First-principles data

GGA-PBEsol predicts that sodium metaborate (space group #122) has a C$_{33}$ of 186.9 GPa, a C$_{44}$ of 114.1 GPa, a Poisson's ratio ν$_H$ in the Hill approximation of 0.245, a v$_L$ (polycrystal) of 9.282 km/s, a transverse acoustic velocity v$_T$ in polycrystalline form of 5.392 km/s and a θ$_D$ from elastic constants of 873.2 K.